PBEsol predicts that the (001) surface of Pb3SSe2 (space group Immm) (19.2 Å film) has a γ_surf of 0.44 J m-2.
HSE06 predicts that the (11-20) ordered Sc0.5Ga0.5N surface (space group P3m1, no. 156) (8.4 Å slab) has an electron affinity (EA) of 2.11 eV.